When the reaction O-H* + Si3H8 → O-SiH2(SiH3)* + SiH4 (first ligand exchange) on amorphous SiO₂ with a surface OH density of 4.1 nm⁻² (1.45 nm² cell) is calculated with rev-vdW-DF2//r2SCAN+rVV10 (remark: not checked against measurements; one patch of a glass that a learned potential made), the reactant adsorption energy (negative if bound) is -0.69 eV, the overall reaction energy ΔE (isolated reactants → isolated products) is -1.07 eV, the net energy change for adsorption plus surface reaction, starting from separated reactants and excluding product desorption is -1.21 eV and the E_des of the gas-phase product is 0.14 eV.